DFT results

rocksalt indium monoselenide
functional: DFT-LDA
computed bandgap energy: 0.00 eV
experimental value: InSe (γ, R3m): band gap 1.29 eV

RbHS (rubidium hydrosulfide) (space group P21/m)
functional: HSE12s
computed bandgap energy: 4.22 eV